Within HSE06, Ca5VO6 (space group C2/m) (-2% uniaxial strain along [010]) (remark: not the ground state; without LO-TO splitting) is found to have a highest optical phonon frequency at Γ of 504 cm^-1.
Y2CoRu3P4 (yttrium cobalt ruthenium phosphide) (space group C222, No. 21) was studied in PET-OMat-S (machine-learned potential), where its Voigt–Reuss–Hill shear modulus equals 88.17 GPa, its E_VRH equals 222.3 GPa, its highest Γ-point phonon frequency of the simulation cell equals 404.6 cm^-1, its formation energy referenced to the I4/mmm phases of YCo2P2 and YRu2P2 equals 27.18 meV per atom, its Poisson's ratio (Voigt–Reuss–Hill average) equals 0.261 and its longitudinal sound speed in the polycrystalline material equals 6.134 km s⁻¹.